Hf3Rh2Pt (No. 123) was studied in DFT (PBEsol), where its ΔH_f equals -0.85 eV atom⁻¹. Within DFT (r2SCAN), HfZrMoZn (No. 99) is found to have a resistivity ρ at 300 K of 31.2 μΩ·cm. Within DD-PBE0, CaTl2Br4 (No. 12) is found to have a calculated E_gap of 4.74 eV. YZr2N3 (No. 139) was studied in hybrid DFT (HSE06) (remark: without LO-TO splitting), where its highest Γ-point phonon frequency equals 518 1/cm.